gaseous Ge(OH)(iPr-amd), name: (N,N'-diisopropylacetamidinato)(hydroxo)germanium | G0W0@ωB97X-D3(BJ)//ωB97X-D3(BJ) (remark: not checked against measurements) | vertical ionization energy from occupied level 27 (counted from the HOMO, degenerate levels as one) 29.2 eV | vertical ionization energy from occupied level 28 (counted from the HOMO, degenerate levels as one) 29.5 eV